Relaxed structures from a DFT study of these cases:
- an O vacancy near the interface of amorphous Al2O3 on amorphous In3GaZn2O8
- an O vacancy with added N near the interface of amorphous Al2O3 on amorphous In3GaZn2O8

They can include metastable forms and reference structures, such as a clean host or a free molecule. Learned potentials proposed many of the starting structures, and made any amorphous part.

A periodic cell (Al52Ga10In30NO157Zn20, charge +5), relaxed in r2SCAN:
270
Lattice="11 0 0 0 11 0 0 0 26.1985" pbc="T T T"
O 0.355 10.086 0.149
O 7.737 9.685 0.201
In 8.112 3.631 0.47
Zn 3.617 0.296 0.745
In 2.305 3.652 0.674
O 5.765 3.058 0.795
N 5.906 7.507 1.057
In 9.53 9.134 1.054
Zn 7.633 0.465 1.195
O 3.75 5.286 1.223
In 3.258 7.469 1.153
O 1.193 7.8 1.167
In 10.882 6.092 1.389
Zn 10.861 2.256 1.638
O 8.987 5.092 1.616
O 8.944 2.146 1.702
O 3.277 9.674 1.767
O 3.294 2.026 1.921
O 6.473 6.951 1.913
Zn 1.335 9.806 1.952
O 0.884 3.805 2.244
O 6.023 0.154 2.36
O 9.57 7.566 2.378
O 0.803 0.743 2.583
O 8.905 10.519 2.588
In 5.4 2.121 2.654
O 3.897 7.261 3.099
Zn 4.261 5.313 3.282
Zn 8.676 5.814 3.372
Ga 2.315 1.496 3.453
Zn 8.909 2.687 3.596
O 0.611 6.441 3.593
In 4.237 9.418 3.638
O 5.39 3.901 3.687
O 0.346 9.438 3.698
Ga 10.312 10.994 3.684
O 7.19 1.941 4.001
Ga 10.359 7.796 4.085
In 7.228 10.699 4.197
O 3.543 0.35 4.277
In 0.78 4.394 4.256
O 6.121 8.897 4.276
O 9.589 4.329 4.384
Zn 2.365 6.996 4.381
O 2.854 5.136 4.643
O 10.095 1.483 4.677
O 8.64 7.18 4.815
O 1.789 2.554 4.859
O 2.917 8.659 5.231
In 6.304 3.165 5.479
In 6.639 7.282 5.485
Zn 1.238 9.534 5.492
O 8.931 10.153 5.52
O 7.053 5.167 5.919
O 10.956 8.035 5.89
O 6.305 0.391 5.987
Zn 4.345 0.656 6.031
Zn 1.032 1.655 6.429
O 4.487 2.613 6.413
In 2.846 4.074 6.447
O 0.782 4.869 6.386
O 4.88 6.752 6.415
In 9.164 1.025 6.53
In 9.35 4.431 6.47
O 7.926 2.808 6.8
In 9.143 8.399 6.887
O 0.828 10.749 6.9
Zn 0.53 6.582 7.138
O 10.45 2.591 7.227
In 3.789 8.294 7.18
Zn 5.76 5.303 7.413
O 7.135 8.41 7.521
O 9.561 6.193 7.628
O 4.247 10.338 7.593
O 2.097 2.57 7.8
O 1.782 7.879 7.918
In 6.454 10.666 7.916
O 4.061 4.636 8.206
Ga 0.9 9.586 8.322
O 8.393 0.451 8.383
In 4.009 2.443 8.65
O 10.162 9.027 8.745
O 5.901 1.589 8.927
In 7.675 2.709 8.912
O 6.784 4.772 9.005
In 0.351 2.934 9.123
O 4.379 8.003 9.233
Zn 8.67 5.494 9.263
In 6.55 7.946 9.615
O 9.389 3.725 9.736
O 10.943 1.015 9.897
Zn 2.236 7.525 9.868
O 1.874 9.611 9.889
O 6.26 9.983 9.95
In 4.062 10.077 9.875
O 3.362 1.022 10.072
In 4.751 5.157 10.16
In 9.169 0.056 10.282
O 8.463 7.147 10.293
Ga 10.12 7.995 10.337
O 1.79 3.711 10.389
O 0.488 6.849 10.591
Zn 1.556 0.389 10.665
O 4.611 3.199 10.745
O 7.877 1.64 10.909
Zn 5.859 1.632 10.956
O 3.159 6.313 11.081
O 5.984 6.525 11.136
O 9.834 9.47 11.483
Ga 2.957 2.729 11.554
In 1.358 5.286 11.842
In 9.062 2.973 11.981
O 3.81 9.575 12.024
Zn 7.806 6.439 12.104
O 2.021 1.302 12.28
In 4.482 7.474 12.3
O 10.772 3.953 12.423
O 7.869 4.597 12.6
O 5.284 1.181 12.721
O 2.884 4.077 12.828
O 6.197 8.586 12.784
Zn 5.454 10.321 12.965
O 9.962 1.31 13.192
Ga 9.906 8.969 13.283
O 8.666 7.583 13.425
Ga 0.767 1.421 13.576
In 2.425 9.46 13.62
O 0.605 8.368 13.671
O 0.873 5.654 13.979
O 3.356 7.535 13.977
Ga 5.886 2.067 14.207
O 5.651 3.901 14.241
Al 10.912 4.222 14.151
O 7.715 2.433 14.342
Al 7.484 4.258 14.292
Zn 3.804 4.453 14.388
O 1.284 10.942 14.536
In 7.167 8.492 14.635
O 0.896 2.867 14.691
O 6.371 10.475 14.682
O 9.366 9.904 14.802
Al 0.725 7.09 14.906
O 9.402 4.492 15.043
In 9.108 1.06 15.17
O 7.257 5.736 15.359
O 3.071 9.41 15.677
O 10.176 7.263 15.806
Al 3.615 7.649 15.837
O 5.239 1.593 15.918
O 4.02 5.79 15.873
O 5.596 7.706 15.938
Al 8.95 5.981 15.972
O 2.989 3.544 16.226
O 1.889 6.905 16.186
Al 1.813 10.537 16.232
Al 6.117 0.086 16.309
Al 9.756 8.963 16.307
Al 5.731 5.88 16.39
Al 1.205 2.645 16.459
O 10.362 2.064 16.625
O 8.07 8.465 16.637
Al 2.341 5.211 16.662
O 7.812 0.408 16.761
O 2.057 1.158 16.83
Al 4.515 2.896 16.935
O 0.282 9.728 16.889
O 0.62 4.324 16.986
O 5.706 4.207 17.204
Al 9.758 3.594 17.341
O 5.48 9.865 17.404
Al 6.512 8.287 17.487
O 8.883 5.192 17.554
O 8.02 2.916 17.761
O 3.823 7.76 17.836
O 6.594 6.428 17.963
Al 7.237 4.48 18.093
O 2.574 10.272 18.18
Al 7.912 1.269 18.301
Al 4.056 9.407 18.322
O 4.174 2.071 18.436
O 2.521 5.307 18.418
Al 0.809 9.621 18.619
Al 2.522 1.153 18.657
O 1.403 2.582 18.764
Al 2.671 6.97 18.915
O 6.445 0.686 19.124
O 10.18 3.503 19.143
Al 1.089 4.372 19.053
O 1.289 8.009 19.126
O 6.8 8.584 19.239
O 10.112 9.102 19.211
O 9.311 0.911 19.326
O 0.766 0.204 19.508
Al 10.866 1.866 19.512
O 0.03 5.759 19.457
Al 7.186 6.854 19.674
Al 5.039 1.623 19.946
O 7.457 4.746 19.86
Al 9.4 5.04 19.908
Al 10.629 7.458 19.865
O 8.898 6.818 20.018
O 4.519 9.388 20.128
Al 6.36 10.091 20.185
Al 9.464 10.375 20.206
O 3.284 0.927 20.373
O 3.375 6.832 20.526
O 1.833 4.311 20.891
O 5.898 6.439 20.852
O 5.832 2.887 21.024
O 7.937 10.252 21.003
O 0.44 1.883 21.25
O 5.525 0.414 21.334
Al 6.124 4.689 21.28
Al 4.798 7.811 21.267
Al 0.982 0.163 21.362
Al 3.777 10.545 21.395
O 2.106 9.771 21.529
O 9.8 4.625 21.596
Al 2.906 5.535 21.615
O 0.114 7.43 21.594
O 10.423 10.406 21.671
Al 1.356 3.081 22.066
O 6.12 8.788 22.05
Al 6.472 1.681 22.315
O 4.351 4.718 22.292
Al 1.682 8.126 22.373
Al 0.059 5.728 22.46
Al 7.547 9.613 22.578
O 8.116 2.348 22.724
O 3.638 8.047 22.675
O 7.141 4.948 22.808
O 1.803 6.274 22.788
O 2.765 2.385 22.971
Al 8.775 4.158 22.962
O 3.921 10.815 23.215
O 0.589 4.007 23.325
O 1.018 0.372 23.416
O 8.983 8.984 23.424
Al 10.478 10.071 23.377
O 6.931 0.066 23.499
Al 4.094 3.427 23.467
O 5.528 2.405 23.729
O 9.741 5.887 23.706
Al 2.654 0.822 23.837
O 0.695 8.776 23.836
Al 6.623 5.862 24.22
Al 5.345 10.613 24.217
Al 8.631 1.617 24.27
Al 9.291 7.449 24.293
Al 4.083 7.776 24.315
O 9.858 0.389 24.532
O 9.274 3.423 24.652
O 4.976 6.306 24.742
O 7.564 7.256 24.761
Al 0.003 3.858 24.945
O 5.334 8.97 24.857
O 3.781 3.653 25.216
Al 0.543 0.635 25.316
O 2.741 8.011 25.392
O 2.347 0.701 25.537
Al 5.814 2.088 25.488
O 6.756 4.767 25.565
Al 0.946 8.405 25.597
O 5.068 0.544 25.677
O 7.542 1.71 25.66
Al 6.762 8.484 25.707
O 10.216 7.712 25.767
O 0.428 2.357 25.895
O 0.787 5.004 26.017
Ga 4.987 4.736 26.162

A periodic cell (Al52Ga10In30NO157Zn20, charge +5), relaxed in r2SCAN:
270
Lattice="11 0 0 0 11 0 0 0 26.1985" pbc="T T T"
Ga 5 4.728 0.004
O 7.739 9.694 0.198
O 0.353 10.093 0.155
In 8.181 3.615 0.391
Zn 3.61 0.29 0.742
In 2.307 3.633 0.689
O 5.765 3.057 0.82
N 5.909 7.5 1.071
In 9.531 9.152 1.064
Zn 7.623 0.482 1.21
O 3.743 5.278 1.234
In 3.26 7.462 1.16
O 1.198 7.807 1.176
In 10.871 6.109 1.37
Zn 10.853 2.222 1.634
O 9.006 5.072 1.607
O 8.932 2.132 1.686
O 3.28 9.668 1.767
O 3.294 2.009 1.921
O 6.475 6.942 1.927
Zn 1.337 9.811 1.96
O 0.903 3.738 2.266
O 6.014 0.143 2.367
O 9.558 7.57 2.374
O 0.799 0.725 2.599
O 8.897 10.521 2.6
In 5.396 2.115 2.662
O 3.899 7.256 3.105
Zn 4.257 5.312 3.297
Zn 8.678 5.804 3.354
Ga 2.307 1.501 3.456
Zn 8.903 2.687 3.574
O 0.603 6.429 3.58
In 4.239 9.423 3.637
O 5.357 3.884 3.713
O 0.338 9.426 3.7
Ga 10.302 10.981 3.71
O 7.187 1.942 3.997
Ga 10.353 7.785 4.081
In 7.226 10.697 4.199
O 3.54 0.352 4.279
In 0.771 4.384 4.251
O 6.118 8.898 4.287
O 9.582 4.322 4.38
Zn 2.353 6.997 4.373
O 2.841 5.139 4.647
O 10.088 1.489 4.675
O 8.639 7.166 4.81
O 1.793 2.551 4.873
O 2.914 8.656 5.226
In 6.302 3.153 5.486
In 6.641 7.275 5.482
Zn 1.234 9.528 5.49
O 8.942 10.155 5.513
O 7.05 5.16 5.922
O 10.955 8.025 5.887
O 6.31 0.4 5.988
Zn 4.343 0.654 6.03
Zn 1.03 1.652 6.437
O 4.484 2.608 6.423
In 2.841 4.066 6.443
O 0.774 4.865 6.382
O 4.88 6.748 6.409
In 9.161 1.029 6.528
In 9.348 4.433 6.465
O 7.927 2.809 6.804
In 9.145 8.397 6.885
O 0.83 10.745 6.898
Zn 0.531 6.577 7.138
O 10.449 2.591 7.231
In 3.789 8.291 7.172
Zn 5.755 5.3 7.409
O 7.138 8.411 7.516
O 9.559 6.192 7.627
O 4.251 10.334 7.587
O 2.094 2.572 7.807
O 1.782 7.877 7.915
In 6.456 10.668 7.915
O 4.059 4.639 8.204
Ga 0.902 9.584 8.32
O 8.395 0.449 8.381
In 4.01 2.445 8.65
O 10.164 9.027 8.743
O 5.904 1.591 8.926
In 7.676 2.712 8.914
O 6.781 4.775 9.001
In 0.351 2.942 9.126
O 4.381 8.001 9.225
Zn 8.668 5.497 9.261
In 6.552 7.946 9.608
O 9.387 3.73 9.737
O 10.946 1.023 9.902
Zn 2.239 7.529 9.864
O 1.876 9.614 9.886
O 6.261 9.982 9.947
In 4.064 10.073 9.87
O 3.37 1.018 10.068
In 4.75 5.162 10.157
In 9.173 0.06 10.281
O 8.465 7.152 10.29
Ga 10.122 8 10.336
O 1.795 3.721 10.387
O 0.491 6.855 10.589
Zn 1.564 0.397 10.658
O 4.612 3.202 10.742
O 7.879 1.643 10.908
Zn 5.858 1.63 10.951
O 3.162 6.322 11.079
O 5.985 6.529 11.131
O 9.837 9.475 11.483
Ga 2.959 2.744 11.556
In 1.363 5.297 11.839
In 9.062 2.982 11.976
O 3.814 9.578 12.021
Zn 7.807 6.451 12.103
O 2.025 1.313 12.274
In 4.487 7.479 12.3
O 10.776 3.961 12.411
O 7.864 4.604 12.587
O 5.288 1.185 12.718
O 2.89 4.093 12.827
O 6.204 8.586 12.783
Zn 5.462 10.324 12.96
O 9.964 1.32 13.189
Ga 9.912 8.976 13.283
O 8.675 7.588 13.426
Ga 0.77 1.429 13.569
In 2.433 9.466 13.618
O 0.612 8.376 13.673
O 0.877 5.662 13.977
O 3.364 7.541 13.98
Al 10.914 4.231 14.137
Ga 5.889 2.08 14.197
O 5.654 3.914 14.242
O 7.717 2.444 14.337
Al 7.49 4.272 14.284
Zn 3.808 4.477 14.383
O 1.293 10.953 14.53
In 7.172 8.495 14.634
O 0.891 2.876 14.686
O 6.376 10.476 14.679
O 9.376 9.915 14.802
Al 0.732 7.097 14.907
O 9.399 4.51 15.01
In 9.111 1.072 15.166
O 7.259 5.754 15.351
O 3.074 9.418 15.679
O 10.182 7.272 15.806
Al 3.621 7.659 15.838
O 5.244 1.603 15.907
O 4.028 5.8 15.88
O 5.601 7.719 15.945
Al 8.958 5.985 15.956
O 2.99 3.554 16.221
O 1.895 6.911 16.189
Al 1.815 10.547 16.226
Al 6.121 0.096 16.3
Al 9.764 8.972 16.306
Al 1.202 2.655 16.449
Al 5.74 5.893 16.39
O 10.359 2.076 16.63
O 8.076 8.484 16.638
Al 2.346 5.218 16.668
O 7.812 0.424 16.759
O 2.05 1.167 16.831
Al 4.524 2.913 16.919
O 0.29 9.737 16.889
O 0.624 4.327 17
O 5.718 4.219 17.202
Al 9.764 3.599 17.365
O 5.488 9.882 17.41
O 8.887 5.195 17.536
Al 6.52 8.302 17.489
O 8.024 2.925 17.785
O 3.836 7.773 17.846
O 6.606 6.442 17.966
Al 7.248 4.495 18.095
O 2.583 10.284 18.185
Al 7.921 1.274 18.302
Al 4.066 9.422 18.328
O 4.18 2.081 18.415
O 2.528 5.313 18.424
Al 2.53 1.162 18.65
Al 0.82 9.626 18.617
O 1.409 2.584 18.78
Al 2.685 6.976 18.919
O 6.454 0.695 19.136
Al 1.1 4.373 19.065
O 1.3 8.011 19.121
O 10.182 3.506 19.162
O 6.813 8.598 19.243
O 10.122 9.099 19.205
O 9.315 0.91 19.334
O 0.773 0.205 19.518
Al 10.874 1.868 19.523
O 0.036 5.753 19.483
Al 7.206 6.868 19.673
Al 5.041 1.637 19.921
O 7.467 4.771 19.864
Al 10.645 7.459 19.867
Al 9.408 5.038 19.953
O 8.913 6.825 20.04
O 4.541 9.412 20.141
Al 6.375 10.111 20.187
Al 9.475 10.368 20.203
O 3.324 0.935 20.36
O 3.389 6.838 20.531
O 1.846 4.306 20.899
O 5.918 6.47 20.864
O 5.827 2.937 20.971
O 7.951 10.232 21.01
O 0.446 1.883 21.26
Al 6.137 4.729 21.282
Al 4.801 7.825 21.279
Al 0.98 0.164 21.374
O 5.566 0.451 21.365
Al 3.791 10.563 21.404
O 2.123 9.787 21.536
O 9.792 4.598 21.634
Al 2.914 5.535 21.615
O 0.147 7.439 21.589
O 10.43 10.393 21.67
Al 1.355 3.085 22.081
O 6.106 8.806 22.087
Al 6.444 1.793 22.247
O 4.362 4.723 22.297
Al 1.705 8.123 22.379
Al 0.068 5.732 22.475
Al 7.578 9.553 22.569
O 3.642 8.055 22.685
O 8.102 2.29 22.763
O 7.147 4.923 22.819
O 1.82 6.272 22.791
O 2.769 2.382 22.977
Al 8.779 4.1 23.013
O 3.942 10.824 23.218
O 0.607 4.013 23.343
O 1.016 0.369 23.42
O 9.012 8.945 23.402
Al 10.504 10.031 23.369
Al 4.092 3.432 23.473
O 7.034 10.994 23.588
O 5.528 2.396 23.702
O 9.784 5.937 23.699
Al 2.657 0.816 23.848
O 0.726 8.769 23.844
Al 8.378 1.226 24.193
Al 6.628 5.848 24.233
Al 5.363 10.607 24.224
Al 9.296 7.446 24.318
Al 4.089 7.773 24.326
O 9.834 0.312 24.521
O 9.265 3.568 24.702
O 4.978 6.302 24.744
O 7.565 7.252 24.773
O 5.335 8.971 24.875
Al 10.995 3.869 24.958
O 3.833 3.607 25.236
Al 0.517 0.637 25.304
O 2.748 8.008 25.403
O 2.33 0.699 25.541
Al 5.77 2.125 25.496
O 7.504 1.695 25.648
O 6.746 4.757 25.579
Al 0.956 8.413 25.61
O 5.051 0.561 25.659
Al 6.762 8.479 25.724
O 10.222 7.723 25.785
O 0.403 2.348 25.89
O 0.817 4.994 26.041

A periodic cell (Al52Ga10In30NO157Zn20, charge +4, net moment 1 μB), relaxed in r2SCAN:
270
Lattice="11 0 0 0 11 0 0 0 26.1985" pbc="T T T"
Ga 5.021 4.774 0.007
O 7.738 9.692 0.174
O 0.342 10.094 0.154
In 8.166 3.612 0.393
Zn 3.611 0.295 0.749
In 2.321 3.628 0.69
O 5.802 3.096 0.853
N 6.023 7.45 1.128
In 9.516 9.149 1.061
Zn 7.603 0.473 1.185
O 3.73 5.29 1.214
In 3.239 7.47 1.172
O 1.182 7.813 1.176
In 10.878 6.104 1.364
Zn 10.853 2.225 1.638
O 9.037 5.051 1.591
O 8.935 2.122 1.674
O 3.266 9.674 1.762
O 3.296 2.014 1.915
O 6.47 6.7 1.951
Zn 1.324 9.826 1.958
O 0.915 3.735 2.267
O 6.006 0.145 2.367
O 9.55 7.561 2.368
O 0.799 0.729 2.607
O 8.888 10.52 2.596
In 5.402 2.121 2.664
O 3.902 7.266 3.1
Zn 4.249 5.31 3.286
Zn 8.656 5.83 3.316
Ga 2.309 1.508 3.456
Zn 8.905 2.707 3.554
O 0.61 6.438 3.571
In 4.249 9.426 3.616
O 5.322 3.869 3.734
O 0.328 9.428 3.693
Ga 10.284 10.981 3.719
O 7.196 1.953 3.993
Ga 10.355 7.783 4.072
In 0.77 4.394 4.248
In 7.225 10.712 4.191
O 3.554 0.362 4.268
O 6.104 8.934 4.335
O 9.574 4.347 4.36
Zn 2.361 7.004 4.376
O 10.082 1.506 4.664
O 2.83 5.147 4.653
O 8.641 7.184 4.808
O 1.791 2.555 4.873
O 2.916 8.67 5.216
In 6.3 3.161 5.483
In 6.635 7.272 5.458
Zn 1.234 9.533 5.477
O 8.958 10.171 5.494
O 7.048 5.17 5.904
O 10.959 8.029 5.88
O 6.341 0.434 5.996
Zn 4.362 0.659 6.019
Zn 1.021 1.653 6.433
O 4.484 2.607 6.428
In 2.837 4.065 6.436
In 9.356 4.447 6.449
O 0.744 4.86 6.384
O 4.883 6.76 6.406
In 9.134 1.052 6.509
O 7.924 2.837 6.806
In 9.143 8.401 6.868
O 0.848 10.745 6.893
Zn 0.532 6.579 7.127
O 10.441 2.584 7.228
In 3.795 8.303 7.157
Zn 5.755 5.304 7.4
O 7.143 8.428 7.514
O 9.553 6.208 7.621
O 4.264 10.341 7.575
O 2.091 2.573 7.802
O 1.786 7.878 7.906
In 6.461 10.673 7.915
O 4.055 4.641 8.199
Ga 0.906 9.584 8.312
O 8.4 0.457 8.372
In 4.009 2.449 8.646
O 10.165 9.034 8.737
O 5.907 1.594 8.924
In 7.671 2.724 8.912
O 6.779 4.787 9.007
In 0.352 2.947 9.115
Zn 8.666 5.503 9.247
O 4.391 8.012 9.212
In 6.553 7.949 9.593
O 9.387 3.737 9.734
Zn 2.231 7.53 9.849
O 10.947 1.038 9.919
O 1.877 9.615 9.882
In 4.069 10.074 9.86
O 6.268 9.985 9.95
O 3.378 1.013 10.056
In 4.754 5.164 10.149
In 9.176 0.062 10.267
O 8.464 7.156 10.286
Ga 10.12 8.003 10.328
O 1.795 3.725 10.38
O 0.485 6.857 10.589
Zn 1.574 0.407 10.652
O 4.613 3.204 10.735
Zn 5.855 1.629 10.948
O 7.881 1.641 10.904
O 3.161 6.333 11.058
O 5.984 6.541 11.132
O 9.836 9.478 11.477
Ga 2.962 2.766 11.563
In 1.371 5.298 11.832
In 9.072 2.98 11.958
O 3.817 9.585 12.023
Zn 7.811 6.438 12.088
O 2.037 1.321 12.275
In 4.474 7.478 12.29
O 10.783 3.957 12.4
O 7.861 4.595 12.574
O 5.288 1.189 12.723
O 2.899 4.118 12.816
O 6.187 8.596 12.795
Zn 5.449 10.331 12.97
O 9.967 1.321 13.191
Ga 9.907 8.98 13.276
O 8.66 7.597 13.409
Ga 0.776 1.432 13.565
In 2.431 9.466 13.622
O 0.606 8.38 13.675
O 0.865 5.667 13.969
O 3.365 7.542 13.977
Al 10.915 4.228 14.126
Ga 5.885 2.089 14.199
O 5.656 3.921 14.244
O 7.714 2.443 14.345
Al 7.494 4.271 14.275
Zn 3.807 4.493 14.375
O 1.295 10.956 14.534
In 7.171 8.488 14.64
O 0.886 2.876 14.685
O 6.371 10.468 14.682
O 9.374 9.914 14.801
Al 0.727 7.096 14.904
O 9.393 4.514 14.98
In 9.114 1.077 15.167
O 7.259 5.757 15.344
O 3.068 9.412 15.682
O 10.173 7.27 15.8
Al 3.616 7.654 15.838
O 5.24 1.6 15.908
O 4.027 5.797 15.885
Al 8.96 5.971 15.947
O 5.599 7.716 15.946
O 2.985 3.55 16.228
O 1.89 6.903 16.185
Al 1.814 10.545 16.233
Al 6.118 0.093 16.303
Al 9.761 8.97 16.305
Al 1.197 2.654 16.445
Al 5.742 5.888 16.389
O 10.355 2.072 16.636
O 8.072 8.492 16.642
Al 2.341 5.212 16.673
O 7.81 0.422 16.758
O 2.04 1.166 16.84
Al 4.519 2.909 16.922
O 0.286 9.734 16.894
O 0.62 4.321 17.001
O 5.72 4.213 17.202
Al 9.766 3.587 17.386
O 5.483 9.877 17.409
O 8.883 5.178 17.521
Al 6.518 8.298 17.492
O 8.023 2.913 17.799
O 3.833 7.767 17.851
O 6.608 6.439 17.963
Al 7.249 4.486 18.095
O 2.582 10.282 18.186
Al 7.922 1.261 18.309
Al 4.063 9.417 18.334
O 4.181 2.071 18.417
O 2.527 5.31 18.428
Al 0.818 9.624 18.626
Al 2.524 1.159 18.661
O 1.41 2.586 18.797
Al 2.683 6.972 18.929
O 6.456 0.678 19.138
Al 1.099 4.376 19.079
O 1.304 8.011 19.126
O 10.178 3.498 19.176
O 6.813 8.593 19.244
O 10.126 9.096 19.217
O 9.319 0.899 19.34
O 0.781 0.205 19.527
Al 10.876 1.864 19.537
O 0.03 5.752 19.466
Al 7.208 6.861 19.675
Al 5.044 1.623 19.921
O 7.469 4.77 19.86
Al 10.652 7.452 19.887
Al 9.416 5.043 19.961
O 8.911 6.824 20.047
O 4.538 9.403 20.145
Al 6.375 10.094 20.203
Al 9.474 10.36 20.217
O 3.329 0.928 20.368
O 3.381 6.835 20.543
O 1.844 4.31 20.911
O 5.91 6.461 20.855
O 5.837 2.924 20.961
O 7.952 10.228 21.024
O 0.45 1.882 21.27
Al 6.138 4.718 21.274
Al 4.798 7.818 21.283
Al 0.984 0.163 21.39
O 5.567 0.438 21.364
Al 3.797 10.556 21.42
O 2.128 9.788 21.548
O 9.804 4.601 21.638
Al 2.91 5.536 21.637
O 0.154 7.436 21.6
O 10.432 10.396 21.679
Al 1.355 3.087 22.092
O 6.113 8.796 22.078
Al 6.454 1.777 22.245
O 4.366 4.71 22.287
Al 1.701 8.114 22.387
Al 0.075 5.748 22.486
Al 7.573 9.551 22.587
O 3.649 8.062 22.691
O 8.108 2.29 22.756
O 7.155 4.928 22.798
O 1.833 6.269 22.827
O 2.77 2.385 22.993
Al 8.787 4.108 23.015
O 3.959 10.822 23.238
O 1.021 0.374 23.422
O 0.607 4.013 23.352
O 9.011 8.939 23.406
Al 10.497 10.025 23.376
Al 4.109 3.423 23.467
O 7.03 10.998 23.591
O 5.536 2.384 23.681
O 9.772 5.931 23.706
Al 2.665 0.812 23.857
O 0.732 8.779 23.852
Al 8.375 1.245 24.202
Al 6.619 5.851 24.209
Al 9.272 7.44 24.328
Al 4.09 7.771 24.334
Al 5.375 10.612 24.269
O 9.831 0.319 24.518
O 9.268 3.548 24.7
O 4.961 6.279 24.707
O 7.543 7.251 24.779
O 5.333 8.966 24.916
Al 10.995 3.861 24.965
Al 0.515 0.636 25.303
O 3.915 3.553 25.255
O 2.748 8.002 25.412
O 2.328 0.689 25.547
Al 5.733 2.187 25.498
O 6.742 4.717 25.518
O 7.475 1.709 25.643
Al 0.95 8.414 25.612
O 5.048 0.598 25.677
O 10.217 7.72 25.782
Al 6.734 8.433 25.806
O 0.411 2.345 25.894
O 0.834 4.986 26.037
